HfZr2O6 (P-3m1) / optB86b-vdW (remark: doubtful: it includes the strain energy of another functional's geometry) / formation energy from the elements -3.7 eV atom⁻¹
Cu2CdWO4 (I4mm) / r²SCAN / formation energy from the elements -0.9 eV atom⁻¹